DFT results

α-quartz GeO₂ in P3₁21, no. 152, F-F pair (F_O–F_O), charge +1, spin 1/2, about C1 symmetry, nucleus: Ge with 3 O at 1.73 to 2.08 Å, part of the defect and with the most spin
functional: r²SCAN on HSE06 geometries
remark: this charge is never the stable one; the isotropic part lacks core polarization
isotropic ⁷³Ge hyperfine coupling a: -967 MHz
axial ⁷³Ge hyperfine coupling b (A∥ = a + 2b): -16.6 MHz

β-Ga2O3 in C2/m, Li on Ga's site next to Zn on Ga's site, charge 0, spin 1/2, on the Ga site with 4 O at a mean 1.84 Å and the Ga site with 4 O at a mean 1.84 Å, about C1 symmetry, nucleus: Ga with 4 O at 1.83 to 1.86 Å, 3.2 Å from the atom with the most spin
functional: r²SCAN on HSE06 geometries
quadrupole coupling eQVzz/h of ⁶⁹Ga: -14.8 MHz
net spin on the atom (in its Voronoi cell): -0.003 electrons

zinc-blende GaP in F-43m, N on P's site next to Si on Ga's site, charge 0, C3v symmetry
functional: PBEsol at r²SCAN's lattice
bond length N-Si (at the defect, 64-site cell, one k-point): 1.847 Å

indium gallium oxide (amorphous, 3 In per 1 Ga), H atom (neighbours In at 1.95 Å (which has 4 O), In at 2.07 Å (5 O), In at 2.08 Å (4 O), In at 2.43 Å (6 O); nearest O at 2.38 and 2.39 Å) at interstitial H (charge -1; as H on metal; nearest metals In at 2.0 Å, In at 2.1 Å, In at 2.1 Å, In at 2.4 Å and In at 4.0 Å)
functional: LAK on r²SCAN geometries
remark: such values missed their lab check, which had only other elements; a learned potential made the glass; usually not the lowest form at this charge; the sign means little, as η is near 1
quadrupole coupling C_Q of ²H: -0.023 MHz
field-gradient asymmetry η: 0.91

Nb in Im3̄m, no. 229, dissolved Ag
functional: DFT-r2SCAN
remark: this method missed its lab check on differences between solutes
equilibrium activation energy of diffusion by vacancies, from its most stable site: 3.50 eV

Aurivillius-phase SrBi₂Ta₂O₉ in Cmc2₁, no. 36, Er substitutional on Ta, with the pure elements as reservoirs
functional: rev-vdW-DF2 with HSE06 band edges
remark: the guest's 4f shell is frozen; not checked against measurements
formation energy with Fermi level in mid gap: 2.00 eV
most stable charge with Fermi level in mid gap: -2 e

Si(100)-(2×1), with one H on each dimer atom, C atom (in C6H14O3V; bonded to H, O and 2 C; one of 2 alike) of the adsorbed product of the step Si-H* + VO(OiPr)3 → Si-VO(OiPr)2* + iPrOH, coverage 0.85 per nm²
functional: PBEsol ΔSCF on r²SCAN+rVV10 geometries
remark: its lab check passed, but had no case like this; the product may have lower forms
core-level C 1s binding energy (from the vacuum level of the adsorbate-free surface, calibrated to one measured line): 291.26 eV

Ni₂Si in Pnma, no. 62, Ge interstitial
functional: DFT-r2SCAN
remark: not checked against measurements; it pushes an atom of Si off its site
solution energy (against bulk Ge): 4.29 eV

ligand redistribution IrCl(CO)₃(g) + AlI₃(g) → IrI(CO)₃(g) + AlClI₂(g)
functional: collision theory for hard spheres 5 Å across
remark: not checked against measurements; no saddle was found, and the real rate may be far lower; one step's saddle wasn't found in DFT
log10 of an upper bound on the rate constant in cm³ molecule⁻¹ s⁻¹ (100 °C, high-pressure limit): -9.8
log10 of an upper bound on the rate constant in cm³ molecule⁻¹ s⁻¹ (200 °C, high-pressure limit): -9.7
log10 of an upper bound on the rate constant in cm³ molecule⁻¹ s⁻¹ (300 °C, high-pressure limit): -9.7
log10 of an upper bound on the rate constant in cm³ molecule⁻¹ s⁻¹ (400 °C, high-pressure limit): -9.7

diamond (C), Pd on a lattice site, charge -2, spin 1, about C3v symmetry, nucleus: Pd with 12 C at 1.88 to 2.56 Å, part of the defect and with the most spin
functional: PBEsol on HSE06 geometries
remark: transition-metal guests' couplings missed their lab check; the orbital term is left out, and may be large
axial ¹⁰⁵Pd hyperfine coupling b (A∥ = a + 2b): 18.8 MHz

interstitial F in amorphous In-Ga-Zn oxide (In:Ga:Zn = 5:1:6), charge -1, as a fluoride ion, with F bonded to Zn at 2.02 Å, In at 2.05 Å
functional: DFT-r2SCAN
remark: a learned potential made the glass
highest harmonic wavenumber of the defect's atoms, with the host held: 459 cm-1
Bader charge of that F: -0.78 e

c-BN:Sn (F-43m) with Sn_B on 6.25% of B sites, 5.3×10²¹ cm⁻³, periodic array of neutral dopants, at the undoped r2SCAN lattice, no spin-orbit coupling
functional: TASK on r²SCAN geometries
remark: not checked against measurements
calculated band gap of the undoped host: 5.445 eV